DFT results

Crystal  Symmetry  System  Functional  (PF/τ)_max (300 K) [×10¹⁰ W/(m K² s)]  (PF/τ)_max (600 K) [×10¹⁰ W/(m K² s)]  (PF/τ)_max (900 K) [×10¹⁰ W/(m K² s)]
Y2Ti2O7  No. 36  conduction-band electrons  HSE06+SOC  17  25  29
BaZr2F10  No. 15  conduction-band electrons  r²SCAN+SOC  7.3  12  13